Simulation summary

At the r2SCAN level, tetragonal Zn2Ag7Mg3 [I4/mmm] shows a formation energy of -0.12 eV per atom. At the r2SCAN level, orthorhombic Zn3Co2La [Pmma] (remark: metallic, and in good metals electrons carry most of the heat) shows a bulk over shear modulus of 1.96, a longitudinal sound speed of 4.39 km/s, a transverse sound speed of 2.42 km/s, a mean sound speed of 2.70 km/s, a Debye temperature of 315 K and a minimum lattice thermal conductivity of 0.79 W/(m K). At the r2SCAN level, rhombohedral In6Zn7 [R-3m] shows a reflectance (450 nm) of 84 %, a reflectance (550 nm) of 82 %, a reflectance (633 nm) of 82 % and a reflectance (650 nm) of 81 %. According to r2SCAN, orthorhombic AlMn5 [Cmmm] has an elastic constant (C44) of 96.4 GPa, an elastic constant (C55) of 14.6 GPa and an elastic constant (C66) of 97.3 GPa. According to r2SCAN+U, CrTiVO6 [P42nm] has a magnetisation of 0.39 T. At the r2SCAN level, tetragonal Ru4NiY5 [P4/mmm] shows a width of hyperbolic range of 0.00 eV and a mean interband ε2 from 800 to 2500 nm of 24. At the r2SCAN level, monoclinic Ga3In2Mg4 [C2/m] shows a resistivity times mean free path along worst axis of 10.9 ×10⁻¹⁶ Ω m². According to r2SCAN, tetragonal SnPt6Y [P4/mmm] has an interband ε2 (3 eV) of 15 and an interband ε2 (5 eV) of 8.7. At the r2SCAN level, cubic CoMgY4 [F-43m] shows a states at the Fermi level of 0.85 per eV per atom. According to r2SCAN, orthorhombic GaRh5Nb4 [Pmmm] has a states at the Fermi level per eV per atom of its element (Nb 4d) of 0.95, a states at the Fermi level per eV per atom of its element (Rh 4d) of 0.42, a states at the Fermi level per eV per atom of its element (Ga 4s) of 0.022 and a states at the Fermi level per eV per atom of its element (Ga 4p) of 0.26. At the r2SCAN+rVV10 level, orthorhombic Ba5P4 [Pnma] shows an energy above hull of 0.0 meV/atom, a cohesive energy of 4.10 eV/atom and a density of 4.64 g/cm³. According to r2SCAN+rVV10, La4SbSeS2 [P2/m] has a states at the Fermi level per eV per atom of its element (La 5d) of 0.63, a states at the Fermi level per eV per atom of its element (La 4f) of 0.14, a states at the Fermi level per eV per atom of its element (Sb 5s) of 0.001, a states at the Fermi level per eV per atom of its element (Sb 5p) of 0.13, a states at the Fermi level per eV per atom of its element (Se 4p) of 0.055 and a states at the Fermi level per eV per atom of its element (S 3p) of 0.044. At the r2SCAN level, monoclinic V12BaS16 [Cm] shows a mean electron effective mass of 8.80 electron masses. According to r2SCAN, orthorhombic Ni13Tb4C4 [Cmmm] has a mean Bader charge (Tb) of 1.59 e, a mean Bader charge (Ni) of -0.19 e and a mean Bader charge (C) of -0.98 e. At the r2SCAN level, tetragonal RuNiLaGe2 [I-4m2] shows an elastic constant (C11) of 208 GPa, an elastic constant (C12) of 85.0 GPa, an elastic constant (C13) of 88.7 GPa, an elastic constant (C33) of 139 GPa, an elastic constant (C44) of 80.8 GPa and an elastic constant (C66) of 88.8 GPa. At the r2SCAN level, tetragonal Sn2Ir2Ba [I4/mmm] shows a unscreened plasma energy of free electrons of 3.41 eV, a least unscreened plasma energy over polarisations of 2.79 eV, a lowest plasmon of 12.40 eV, a sunlight absorbed by an opaque piece of 50 %, a daylight through a 10 nm film of 29 % and a width of hyperbolic range of 0.00 eV.